DFT results

Compound  Space group  Case  Functional  Remark  Result
orthorhombic Zr$_3$VMo$_2$Ge$_4$  Amm2  -  r2SCAN  -  incompressibility 166 GPa
Hf$_2$Se  -  (0001)-cut slab, thickness ~12 Å, Sn replacing the outermost Hf atoms  LDA  -  calculated energy gap 0.00 eV
rhombohedral InGa$_2$AlO$_6$  R$\bar{3}$  -  r2SCAN  -  lattice parameter a 5.162 Å; c-axis length 13.64 Å
triclinic Cu$_2$InAlS$_3$Te  P1  -  HSE06  -  lattice parameter a 5.628 Å; unit-cell parameter b 5.622 Å; c-axis length 6.853 Å; theoretical density 4.637 g/cm^3; average nearest-neighbor distance 2.356 Å; average distance from Te to its 4 nearest neighbors 2.622 Å
rhombohedral Sc$_2$Te$_3$  R$\bar{3}$c  (0001) slab, slab thickness = 9.9 Å  PBEsol  -  electron affinity 4.77 eV
ScSbSe2Te  P1  Pb substituting for Sb (next to 6 Se), 1 in 6  HSE06+D3(BJ)  -  calculated maximum bandgap in the neighbourhood of the Fermi energy 0.282 eV; calculated gap between the highest occupied and lowest unoccupied levels 0.000 eV
rhombohedral TiTa$_2$Ru$_4$Al  R$\bar{3}$m  (11$\bar{2}$0) slab, slab thickness = 4.3 Å  r2SCAN+SOC  -  work function Φ 4.52 eV
monoclinic AlGaNb$_2$O$_8$  Cm  -  r2SCAN  doubtful  effective mass of electrons 1.47 m₀
rhombohedral InGa$_3$Al$_3$N$_7$  R3m  neutral Ga vacancy (site 1 of 3), 42-atom supercell, elemental reference states  N12  doubtful: it includes the strain energy of another functional's geometry  E$_{form}$ 6.73 eV
hexagonal Au$_2$Cu  P$\bar{6}$2m  (10$\bar{1}$0) slab, slab thickness = 13.0 Å  r2SCAN  -  work function Φ 4.92 eV
trigonal Ga$_7$AlTe$_2$Se$_6$  P3m1  substitutional Cl impurity at the Se site (site 5 of 6), substituted fraction x = 1/18  DSH  doubtful  net μ$_{spin}$ per cell 1 μ_B
orthorhombic In$_3$P$_2$As  Pmn2$_1$  (100) slab, slab thickness = 6.3 Å  LDA  -  E$_{vac}$ − E$_{VBM}$ 5.28 eV
monoclinic InVO$_4$  C2/m  substitutional Mn impurity at the In site (site 2 of 2), substituted fraction x = 1/4  optB88-vdW  -  net μ$_{spin}$ per cell 4 μ_B; largest on-site spin moment 3.487 μ_B
trigonal HfSnSe$_2$Te$_2$  P$\bar{3}$m1  neutral Sn-on-Se antisite, 24-atom supercell, elemental reference states  rev-vdW-DF2  doubtful: it includes the strain energy of another functional's geometry  E$_{form}$ 1.22 eV
In$_2$Te  -  (100)-cut slab, thickness ~9 Å, Au replacing the outermost In atoms  HSEsol  -  work function Φ 5.06 eV
HgPH3  P21/m  sheet, 1 layer  HISS+SOC  -  calculated energy gap 3.00 eV
HBiSe$_2$O$_6$  -  neutral Se vacancy (site 1 of 2) in a sheet, 30-atom host supercell  optB86b-vdW  doubtful  electron affinity 4.54 eV
orthorhombic W$_2$IrRh$_5$  Amm2  -  r2SCAN  -  Debye temperature from elastic constants 433.2 K
tetragonal ordered Rb$_2$S$_{0.5}$Se$_{0.5}$  P4/mmm  (101) slab, slab thickness = 4.5 Å  r2SCAN  -  electron affinity 0.90 eV
triclinic Y$_6$NiBr$_{10}$  P$\bar{1}$  (001) slab, slab thickness = 8.3 Å  r2SCAN  -  surface energy σ 0.11 J/m²
hexagonal Zr$_5$ZnSn$_3$  P6$_3$/mcm  substitutional In impurity at the Sn site, substituted fraction x = 1/12  PBEsol  -  energy of substitution 0.92 eV
Y2LuAu5  Amm2  -  PBEsol  -  E$_{form}$ -0.82 eV atom⁻¹
trigonal MgZn$_2$F$_6$  P$\bar{3}$1m  (10$\bar{1}$0) slab, slab thickness = 4.4 Å  r2SCAN  -  calculated energy gap 5.00 eV
CsGaBr4  Pnma  (100) surface, 12.2 Å film  r2SCAN  -  calculated minimum direct energy gap 4.042 eV